Computed values

amorphous indium-gallium oxide (1:5 In:Ga), Ga atom (with a share of the trapped electrons; neighbours O at 1.94, 1.95, 1.99 and 2.14 Å; nearest metal Ga at 2.44 Å; 1.71 Å from the defect) at an O vacancy with one H 3.0 Å away (charge -1; as H on metal; the missing O was bonded to 3 Ga; the metals nearest to the vacant site are Ga at 1.4 Å, Ga at 1.7 Å, Ga at 2.2 Å, Ga at 3.5 Å and Ga at 3.5 Å) by HSE06 ΔSCF on r2SCAN geometries (remark: not checked against measurements; a learned potential made the glass; metals trap two of the electrons, and in HSE06 such forms are almost never as stable as charge +1; includes a lasting rearrangement of the glass; without the cell's charged background, about 0.2 eV higher per unit of positive charge) => ΔBE(Ga 2p) relative to the Ga mean in the defect-free film -0.59 eV
amorphous HfO2/amorphous In3GaZn2O8 heterostructure, Ga atom (bonded to 3 O at 1.83 to 1.88 Å and 1 N at 1.87 Å; bonded to the added N; 1.0 Å into the amorphous In3GaZn2O8 from the interface) at N on O's site with added H (charge 0; 0.9 Å into the amorphous In3GaZn2O8 from the interface) in a stack by r2SCAN ΔSCF on HSE06 geometries (remark: atoms' shifts narrowly missed their lab check; one small model of the interface) => Ga 2p XPS peak shift toward higher binding energy from the average position inside the amorphous In3GaZn2O8 before the defect is introduced -0.12 eV
amorphous Al2O3 on (-201) β-Ga2O3, Ga atom (bonded to 5 O at 1.90 to 2.08 Å; 2.1 Å from the defect's centre; 7.0 Å into the β-Ga2O3 from the other interface) at an O vacancy (charge 0; 6.0 Å into the β-Ga2O3 from the interface) in a stack by PBEsol ΔSCF on HSE06 geometries (remark: atoms' shifts narrowly missed their lab check; one small model of the interface; the glass has partly ordered) => Ga 2p core-level shift relative to the same atom in the defect-free structure 0.05 eV, initial-state component of the Ga 2p CLS vs. the same atom in the defect-free cell 0.38 eV, final-state (screening) contribution to the Ga 2p binding energy shift relative to the same atom in the defect-free structure -0.33 eV
amorphous Ga2O3, Ga atom (neighbours O at 1.79, 1.88 and 1.88 Å; H at 1.62 Å; nearest metal Ga at 3.09 Å; 1.62 Å from the defect) at an O vacancy holding one H (charge +1; as H on metal; the missing O was bonded to 3 Ga; nearest metals Ga at 1.9 Å, Ga at 2.0 Å, Ga at 2.4 Å, Ga at 2.8 Å and Ga at 3.6 Å) by r2SCAN ΔSCF (remark: not checked against measurements; a learned potential made the glass; without the cell's charged background, about 0.2 eV higher per unit of positive charge) => ΔBE(Ga 2p) relative to the Ga mean in the defect-free film 0.14 eV
amorphous indium-gallium oxide (1:2 In:Ga), Ga atom (neighbours O at 1.78, 1.79, 1.83 and 1.93 Å; nearest metal In at 3.02 Å; 2.43 Å from the defect) at interstitial H (charge +1; as a hydroxyl; nearest metals Ga at 2.2 Å, Ga at 2.4 Å, Ga at 2.7 Å, Ga at 2.7 Å and Ga at 2.8 Å) by r2SCAN ΔSCF (remark: not checked against measurements; a learned potential made the glass; includes a lasting rearrangement of the glass; without the cell's charged background, about 0.2 eV higher per unit of positive charge) => ΔBE(Ga 2p) relative to the Ga mean in the defect-free film 0.02 eV
amorphous gallium-zinc oxide (5:1 Ga:Zn), Ga atom (with a share of the trapped electrons; neighbours O at 1.84, 1.90 and 1.91 Å; nearest metal Ga at 2.44 Å; 4.29 Å from the defect) at interstitial H (charge -1; as a hydroxyl; nearest metals Ga at 2.2 Å, Zn at 2.5 Å, Ga at 2.5 Å, Ga at 2.7 Å and Ga at 3.1 Å) by r2SCAN ΔSCF (remark: not checked against measurements; a learned potential made the glass; metals trap two of the electrons; includes a lasting rearrangement of the glass; without the cell's charged background, about 0.2 eV higher per unit of positive charge) => ΔBE(Ga 2p) relative to the Ga mean in the defect-free film -1.24 eV
pseudomorphic Al0.25Ga0.75N on GaN(0001), Ga atom (bonded to 4 N at 1.89 to 2.33 Å and 1 H at 1.94 Å; bonded to the added H; 4.3 Å into the Al0.25Ga0.75N from the interface at the N face (000-1) of GaN) at interstitial H (charge +1; 2.3 Å into the Al0.25Ga0.75N from the interface at the N face (000-1) of GaN) in a stack by PBEsol ΔSCF on HSE06 geometries (remark: atoms' shifts narrowly missed their lab check; one small model of the interface; the alloy is an ordered stand-in) => Ga 2p core-level shift relative to the same atom in the defect-free structure 1.03 eV, initial-state component of the Ga 2p CLS vs. the same atom in the defect-free cell 1.17 eV, final-state (screening) contribution to the Ga 2p binding energy shift relative to the same atom in the defect-free structure -0.14 eV
InGaZnO4 quenched into the amorphous state at 3 K ps⁻¹, Ga atom (neighbours O at 1.85, 1.88, 1.92, 1.94 and 2.23 Å; nearest metal Zn at 2.91 Å; 2.34 Å from the defect) at an O vacancy (charge +2; the missing O was bonded to 2 In and 1 Ga; nearest metals Ga at 2.3 Å, In at 2.5 Å, Zn at 2.6 Å, In at 2.9 Å and Zn at 3.2 Å) by LAK ΔSCF on r2SCAN geometries (remark: not checked against measurements; a learned potential made the glass; includes a lasting rearrangement of the glass; without the cell's charged background, about 0.2 eV higher per unit of positive charge) => ΔBE(Ga 2p) relative to the Ga mean in the defect-free film 0.37 eV